Simulation summary

Ta6Cr2FeCo3 [Immm]
functional: r²SCAN
density of states N(E) averaged over approximately EF ± 0.4 eV: 0.588 states/eV per atom
spin polarization around the Fermi energy: 54.15 %
maximum site-projected spin moment: 1.590 μ_B